Simulation summary

[PBEsol+SOC] SrAuSi in P6̄m2, no. 187, gallium replacing silicon, site fraction 1/8: electronic density of states near the Fermi level (within about 0.4 eV) = 0.543 states/eV per atom